zincblende MgO, (110) surface, d_slab = 21.2 Å; PBE; surface energy per unit area 1.3 J/m² [measured: MgO (phase not stated): surface energy = 1.2 J/m² (single crystal, 77 K, approximate mean effective surface energy to initiate cleavage, pre-cracked and tested at -196 C, double-cantilever beam cleavage)]
α-KHF2 [I4/mcm], (100) surface, d_slab = 10.9 Å; LDA; surface energy per unit area 0.4 J/m²
AgTlTe [Pnma], (010) surface, d_slab = 7.3 Å; r²SCAN; surface energy per unit area 0.3 J/m²
beta-TaNO, (001) surface, d_slab = 10.3 Å; PBE; surface energy per unit area 1.6 J/m²
Heusler MnCo2Si, (110) surface, d_slab = 5.9 Å; MACE-MPA-0 (machine-learned potential); surface energy per unit area 1.9 J/m²
monoclinic ZrO2 [P21/c], (001) surface, d_slab = 5.2 Å; PET-OMat-S (machine-learned potential); surface energy per unit area 1.1 J/m² [measured: ZrO2 (monoclinic, P21/c): mean surface energy = 2.9 J/m² (surface enthalpy, hydrated surface, averaged over facets, calorimetry on nanoparticles)]
ordered CsCl0.5I0.5 [R-3m], (11-20) surface, d_slab = 10.0 Å; SCAN (remark: doubtful: it includes the strain energy of another functional's geometry); surface energy per unit area 0.2 J/m²
Al2CS [R3m], (11-20) surface, d_slab = 5.2 Å; PET-MAD-S 1.6 (machine-learned potential); surface energy per unit area 1.4 J/m²
LaYO3 [P3m1], (11-20) surface, d_slab = 7.6 Å; LDA (remark: doubtful: it includes the strain energy of another functional's geometry); surface energy per unit area 1.3 J/m²
orthorhombic MgGeN2 [Pna21], (010) surface, d_slab = 16.6 Å; PBE+D3 (remark: doubtful: it includes the strain energy of another functional's geometry); surface energy per unit area 2.1 J/m²
fluorite-type PtSn2, (111) surface, d_slab = 11.3 Å; PBEsol (remark: doubtful: it includes the strain energy of another functional's geometry); surface energy per unit area 0.6 J/m²
Si2N2O [Cmc21], (110) surface, d_slab = 9.4 Å; SevenNet-0 (machine-learned potential); surface energy per unit area 1.8 J/m²
stishovite (SiO2), (110) surface, d_slab = 12.0 Å; non-SCC DFTB (tight binding); surface energy per unit area 0.7 J/m² [measured: SiO2 (amorphous): mean surface energy = 0.26 J/m² (296 K, total surface energy (enthalpy), heat of solution)]
IrCoGeSi [P21], (001) surface, d_slab = 14.3 Å; SevenNet-l3i5 (machine-learned potential); surface energy per unit area 1.3 J/m²
IrCoNiSi6 [Imm2], (100) surface, 5.7 Å film; PBE (remark: doubtful: it includes the strain energy of another functional's geometry); surface energy per unit area 1.6 J/m²
CuInSSe [Cc], (010) surface, d_slab = 4.1 Å; optB88-vdW (remark: doubtful: it includes the strain energy of another functional's geometry); surface energy per unit area 0.5 J/m²